First-principles data

GGA-PBEsol predicts that In on the Ge site in copper germanium sulfide (Cu₂GeS₃) (space group Imm2, orthorhombic) (on 1 of 5 sublattice sites) has an energy of substitution of -0.50 eV. PET-MAD-S 1.6 (machine-learned potential) predicts that Cu on the Zn site in Ag₄Zn (space group C2/m, monoclinic) (on 1 of 7 sublattice sites) has an energy of substitution of 0.33 eV. r²SCAN predicts that P on the S site in MoCS (space group Cmc2₁, orthorhombic) (on 1 of 12 sublattice sites) (remark: doubtful: it includes the strain energy of another functional's geometry) has an energy of substitution of -0.45 eV. r2SCAN+SOC predicts that Sb substituting for Si in LaGa2Si2 (space group P-3m1) (1 in 18) has an energy of substitution of -0.18 eV. r²SCAN predicts that Sr on the Ba site in Ruddlesden-Popper Ba₂ZrO₄ (space group I4/mmm, tetragonal) (on 1 of 10 sublattice sites) has an energy of substitution of 0.09 eV. SG4 gives Sr on the Ba site in BaPt₂Ga₂ (space group I4/mmm, tetragonal) (on 1 of 5 sublattice sites) (remark: doubtful: it includes the strain energy of another functional's geometry) an energy of substitution of -0.16 eV. r²SCAN gives Au on the Ag site in Sc₂AgAl₂ (space group P4/mbm, tetragonal) (on 1 of 6 sublattice sites) an energy of substitution of -1.19 eV. rev-vdW-DF2 predicts that Sc substituting for Ga in spinel ZnGa2O4 (space group Fd-3m) (1 in 8) (remark: doubtful: it includes the strain energy of another functional's geometry) has an energy of substitution of -4.03 eV. HSE gives Cd on the Ga site (14-fold site) in YRh₄CuGa₂ (space group P4/mmm, tetragonal) (on 1 of 8 sublattice sites) (remark: doubtful: it includes the strain energy of another functional's geometry) an energy of substitution of 1.42 eV. HSE predicts that Br on the S site in ordered AgAlS₀.₅Te₁.₅ (space group C2, monoclinic) (on 1 of 4 sublattice sites) (remark: doubtful: it includes the strain energy of another functional's geometry) has an energy of substitution of 1.97 eV. rVV10 predicts that Hf on the Y site in Mg₄LaY (space group F4̄3m, cubic) (on 1 of 8 sublattice sites) has an energy of substitution of 1.37 eV. rVV10 gives Bi on the Ge site in PdGeS₃ (space group C2/m, monoclinic) (on 1 of 6 sublattice sites) an energy of substitution of 1.41 eV. MACE-MPA-0 (machine-learned potential) gives Co substituting for Ir (4-fold site) in Y2Ir3PdGa4 (space group C222) (1 in 9) an energy of substitution of 0.82 eV. HSE gives Ag on the Ni site (5-fold site) in La₂PtNi₃As₄ (space group C222, orthorhombic) (on 1 of 9 sublattice sites) an energy of substitution of 1.36 eV. GGA-PBEsol gives S on the As site in Ca₄NAsTe (space group Cmcm, orthorhombic) (on 1 of 4 sublattice sites) an energy of substitution of -0.54 eV. optPBE-vdW predicts that Bi substituting for Te in Li8N2Te (space group I41md) (1 in 4) has an energy of substitution of 2.21 eV. HSE predicts that Br on the Te site (site 4 of 4) in ordered ZnSe₀.₅Te₀.₅ (space group P3m1, trigonal) (on 1 of 12 sublattice sites) (remark: doubtful) has an energy of substitution of 1.33 eV. GGA-PBEsol gives Ca on the Hf site (4-fold site) in Hf₃Ge₂ (space group P4/mbm, tetragonal) (on 1 of 18 sublattice sites) an energy of substitution of 1.56 eV. r2SCAN+D3(BJ) predicts that As on the Bi site in Ca₂ScBiO₆ (space group P2₁/c, monoclinic) (on 1 of 4 sublattice sites) has an energy of substitution of -1.42 eV. SevenNet-0 (machine-learned potential) predicts that Sn on the Al site in Cr₃Al (space group Pm3̄n, cubic) (on 1 of 8 sublattice sites) has an energy of substitution of 1.25 eV. r2SCAN+SOC gives Te on the Sb site (site 4 of 4) in HgGa₄Sb₄Se (space group Cm, monoclinic) (on 1 of 12 sublattice sites) (remark: doubtful: it includes the strain energy of another functional's geometry) an energy of substitution of 0.37 eV. HSE gives As substituting for Te in ZnGaAlSe3Te (space group P1) (1 in 5) an energy of substitution of 1.21 eV. HSE gives Zr substituting for La in LaNi4Si (space group Cmmm) (1 in 6) an energy of substitution of 0.13 eV. vdW-DF predicts that Sn on the Mo site in HfZrMoN₃ (space group P6₃mc, hexagonal) (on 1 of 8 sublattice sites) (remark: doubtful: it includes the strain energy of another functional's geometry) has an energy of substitution of 3.32 eV.